Calculated properties

Task: estimate the scalar-relativistic Hartree-Fock result for an isolated neutral O–Ge atom pair (for the lowest-energy unrestricted determinant found) (remark: unlike r2SCAN's).
Answer: net number of unpaired spins (0.8 Å apart) 2